First-principles data

Formula & Space group & Case & Theory & Remark & Result \\
\hline
anatase polymorph of TiO$_2$ & - & (001) film clamped to the lattice of SrRuO3, space group P41212, the ideal anatase cell's axes a ≤ b & LDA & the same calculation in PBEsol on the r2SCAN+rVV10 structure missed its lab check & ion-clamped dielectric constant in the a direction 6.82; electronic dielectric constant ε$_∞$ along b 6.82; ε$_∞$ (E ∥ c) 6.47 \\
H atom transfer from adsorbed AlHCl₂ to the Al-terminated θ-CuAl₂(001) surface, leaving AlCl₂* & - & - & rev-vdW-DF2 & this method missed its lab check & forward activation barrier from the adsorbed reactant 0.44 eV; transition-state energy referenced to the vapor-phase reactant -1.28 eV \\
Σ3 (55$\bar{1}$)//(117) asymmetric [1$\bar{1}$0] tilt boundary of a rock-salt TiN bicrystal & - & - & PBEsol & not checked against measurements; a lower structure may exist; the cut leaves faces that lie above the crystal's plain ones & work of separation (W$_{sep}$) 3.75 J m-2 \\
fragmentation of surface-bound Ta((CH$_3$)$_3$CN) into adsorbed atomic tantalum and adsorbed (CH$_3$)$_3$CN on the silicon-terminated TaSi$_2$(10$\bar{1}$2) facet & - & - & harmonic transition-state theory on r2SCAN+rVV10//rev-vdW-DF2 & the same calculation in rev-vdW-DF2 missed its lab check on barriers & log10 of the forward rate coefficient in s⁻¹ at 200 °C -0.4; log10 of the forward rate coefficient in s⁻¹ at 300 °C 1.9; log10 of the forward rate coefficient in s⁻¹ at 400 °C 3.6; base-10 logarithm of the per-site reverse rate constant in s⁻¹ at 300 °C and unit coverages 9.6 \\
gaseous VOBr2⁻ & - & triplet, anion of: dibromooxovanadium & ωB97X-D3(BJ) & - & q$_{Hirshfeld}$(V) 0.22 e; q$_{Hirshfeld}$(O) -0.44 e; Hirshfeld charge q(Br) per atom -0.39 e; Hirshfeld spin density on V 2.03; Hirshfeld spin density on O -0.11; Hirshfeld N$_α$ − N$_β$ for each Br atom 0.04 \\
gas-phase protolysis Ti(N(CH3)2)4 + N2H4 → Ti(N(CH3)2)3(NH2NH) + HN(CH3)2 & - & - & ωB97X-D3(BJ) & - & r_Ti–N (new bond in product 1) 1.92 Å; first-product Mayer bond order for the newly created Ti–N bond 1.14; Hirshfeld charge q(Ti) in the first product 0.48 e; d(H–N) of the new bond in the second product 1.01 Å; Mayer bond order (MBO) of the newly formed H–N bond in the second product 0.98 \\
one Pt atom on suspended single-layer 1H-WSe$_2$ with two adjacent Se2 double vacancies, each an empty column & - & - & rev-vdW-DF2 on r2SCAN+rVV10 geometries & the same calculation in r2SCAN+rVV10 missed its lab check & depth of the deepest binding site below the free-atom energy (positive if bound) 5.64 eV; saddle-point energy for permeation relative to the free atom -4.82 eV; energy at the global minimum site vs. adatom on the pristine sheet -2.97 eV; transition-state energy of through-layer migration, adatom on the pristine layer as reference -2.16 eV \\
gaseous CF3CH2CF3⁺ & - & doublet, cation of: 1,1,1,3,3,3-hexafluoropropane & ωB97X-D3(BJ) & - & minimum Hirshfeld charge on a single F atom -0.04 e; most positive Hirshfeld charge on a single F atom 0.07 e; Hirshfeld charge of the least positive C atom among those carrying no H 0.23 e; highest Hirshfeld net atomic charge on one carbon with no bonded hydrogen neighbours 0.37 e; CH$_2$ group charge (Hirshfeld) 0.28 e; min. Hirshfeld spin on one F atom 0.00 \\
slab model of the tetragonal HfO$_2$ (110) surface (P42/nmc, free-standing, 5 cation layers) & - & indexed on a 3.6 × 3.6 × 5.2 Å cell, bare, held to its symmetry & PBEsol on r2SCAN+rVV10 geometries & not checked against measurements; keeps its phase only while its symmetry is held & surface energy γ (mean of both faces) 2.0 J m-2; energy difference E − E$_m$ (m: bulk monoclinic P21/c phase) 786.0 meV per cation; magnitude of the vacuum potential step across the slab 0.00 eV \\
the gas-phase dissociative electron attachment e⁻ + SiH(OMe)3 → SiH(OMe)2⁻ + OCH3 & - & - & r2SCAN-D4//ωB97X-D3(BJ) & not checked against measurements & thermodynamic threshold (T = 0 K) 3.75 eV \\
Ge,Ti-codoped polar orthorhombic Hf$_{0.5}$Zr$_{0.5}$O$_2$ (Pca2₁) with 3.12% Ge and 3.12% Ti on the cation sites & - & stress-free, one quasi-random Hf15Zr15GeTiO64 cell, single domain, axis 1 the long one and 3 along the polarization as counted from fluorite & r2SCAN+rVV10 & not checked against measurements & C44 86 GPa; C55 78 GPa; C66 120 GPa \\
Cu substituting for W at the tetragonal WSi$_2$(110)/Ti-terminated TiN(111) coincidence interface & - & one solute atom per 0.71 nm², matched at 4:9 surface cells, rotated by 0.2°, TiN strained by 1.2% and 0.4% & PBEsol & the same calculation in r2SCAN missed its lab check; an idealized interface, with no sites tried inside the TiN; the conductor would break within itself first & solute-induced change in the work of separation per solute atom in the Rice-Wang model, solute on the TiN side after fracture (negative = embrittling) 0.75 eV \\
amorphous InGaZnO4 (cooled at 270 K/ps) & - & O atom (bonded to 3 In and 1 Zn; 2.94 Å from the defect) at an O vacancy holding one H (charge -1; as H on metal; the missing O was bonded to 2 In and 2 Zn; nearest metals Zn at 1.9 Å, In at 2.0 Å, In at 2.5 Å, Zn at 2.8 Å and In at 3.5 Å) & r2SCAN & such values missed their lab check; a learned potential made the glass; metals trap two of the electrons, and in HSE06 such forms are almost never as stable as charge +1; includes a lasting rearrangement of the glass & NQCC C_Q for ¹⁷O -1.21 MHz; EFG tensor asymmetry 0.67 \\
Ca-Hf co-doped wurtzite AlN with 4.17% Ca and 4.17% Hf on the cation sites & - & stress-free, one quasi-random Al44Ca2Hf2N48 cell, single domain & HSE06 & the same calculation in r2SCAN+rVV10 missed its lab check & piezoelectric strain constant d$_{33}$ 7.6 pm/V; piezoelectric strain constant d$_{31}$ -3.0 pm/V; piezoelectric strain constant d$_{15}$ -2.9 pm/V; d$_{33}$,f of a substrate-clamped film along the c axis 5.39 pm/V \\
YAl$_3$N$_4$ & Cm, no. 8 & Co at an interstitial site ($\mathrm{Co_{i}}$), an ordered alloy & r2SCAN with HSE06 band edges & a lower state may be missing; less sure for a partly filled d or f shell; the host's gap may be too narrow & (+/0) level relative to the valence band maximum 2.61 eV; (+/0) level's depth below the conduction band minimum 1.10 eV; (0/−) level relative to the valence band maximum 3.25 eV; (0/−) level's depth below the conduction band minimum 0.46 eV \\
single W atom adsorbed on bare Ge(100) in the p(2×2) asymmetric-dimer reconstruction & - & including any reaction with the surface & HSE06+D3(BJ)//r2SCAN+rVV10 & the same calculation in r2SCAN+rVV10 missed its lab check; it reacts with the surface, and a lower structure may well be missing & single-atom adsorption strength relative to the gas-phase atom (higher = more strongly bound) 5.20 eV \\
gaseous WF2(NH2) & - & name: amidodifluorotungsten & binary-encounter-Bethe (BEB) theory on Hartree-Fock orbitals with an ωB97M-V threshold & not checked against measurements; Hartree-Fock's electronic state may differ from DFT's; a ground state's spin is unsure & total electron ionization cross section at 50 eV 7.97 Å²; total electron ionization cross section at 70 eV 8.78 Å²; total electron ionization cross section at 100 eV 8.94 Å²; total electron ionization cross section at 200 eV 7.65 Å²; total electron ionization cross section at 500 eV 4.80 Å²; total electron ionization cross section at 1000 eV 3.00 Å² \\
orthorhombic (Pca2_1) Hf$_{0.5}$Zr$_{0.5}$O$_2$(001) ferroelectric capacitor with Ti-terminated TiC(111) electrodes at zero bias & - & 8 cation planes thick, ordered alloy, rock-salt TiC strained to fit the film, abrupt single-domain model, polarization counted from cubic fluorite & PBEsol on r2SCAN+rVV10 geometries & the same calculation in HSE06 missed its lab check; the film became distorted at an interface & electron barrier height for polarization directed away from the interface 0.62 eV; n-type Schottky barrier with polarisation pointing towards the interface 0.42 eV; hole barrier Φ$_h$ at the interface with negative bound polarization charge 3.39 eV; depth of the valence-band maximum below the electrode Fermi level (P toward the interface) 3.60 eV \\
gaseous TaCl5(py)⁻ & - & doublet, anion of: pentachloro(pyridine)tantalum & ωB97X-D3(BJ) & - & highest Hirshfeld atomic spin density on any Cl atom 0.07; Hirshfeld spin population on the pyridine ligand 0.06 \\
[BiF$_3$(H$_2$O)$_2$] (solvent: water) & - & distorted square pyramidal, singlet & ωB97M-V/SMD//B3LYP-D4 with no outer waters & - & IAO charge on Bi 1.90 e; mean q$_{IAO}$ per F ligand -0.70 e; average H2O ligand charge (IAO) 0.10 e; most positive IAO partial charge among the hydrogen atoms 0.427 e \\
amorphous oxide of Ga and Zn in the atomic ratio 1:1 & - & Ga atom (bonded to 4 O; 2.57 Å from the defect) at an O vacancy holding two H (charge +2; as one H on metal and a hydroxyl; the missing O was bonded to 2 Ga and 1 Zn; nearest metals Ga at 1.7 Å, Ga at 2.1 Å, Zn at 2.2 Å, Zn at 3.3 Å and Zn at 3.5 Å) & LAK on r2SCAN geometries & such values missed their lab check; a learned potential made the glass & ⁷¹Ga C_Q -16.3 MHz \\
Ti$_2$Ga$_3$ & P4/m, no. 83 & r2SCAN structure & r2SCAN+SOC + Boltzmann transport with a constant mean free path & not checked against measurements & three-axis average of the transverse orbital MR at a field-mean free path product of 100 T nm 1.9 %; three-axis average of the transverse orbital MR at a field-mean free path product of 1000 T nm 56 %; longitudinal orbital magnetoresistance Δρ/ρ at Bℓ = 100 T nm, averaged over three axes 0.69 %; longitudinal orbital magnetoresistance Δρ/ρ at Bℓ = 1000 T nm, averaged over three axes 18 % \\
β-phase Ga$_2$O$_3$(010) with an amorphous SiO$_2$ overlayer & - & O atom (bonded to 1 Si at 1.59 Å and 1 Ga at 1.76 Å with an angle of 131°; 1.1 Å into the amorphous SiO2 from the interface) in a stack & PBEsol ΔSCF on HSE06 geometries & atoms' shifts narrowly missed their lab check; one small model of the interface; includes this model's interface dipole & O 1s binding energy shift with respect to the average peak position within the β-Ga$_2$O$_3$ 0.05 eV; initial-state part of the O 1s shift (relative to the mean line inside the β-Ga2O3) -0.83 eV; final-state (screening) part of the O 1s shift (relative to the mean line inside the β-Ga2O3) 0.88 eV \\
lithium–cesium neutral-atom pair in isolation & - & lowest electronic state found, spin-unrestricted & scalar-relativistic MP2 & unlike r2SCAN's & net number of unpaired spins at a separation of 0.125 Å 0.00; net number of unpaired spins at a separation of 0.15 Å 0.00; net number of unpaired spins at a separation of 0.35 Å 0.00; net number of unpaired spins at a separation of 0.4 Å 0.00; net number of unpaired spins at a separation of 0.8 Å 0.00; net number of unpaired spins at a separation of 0.9 Å 0.00 \\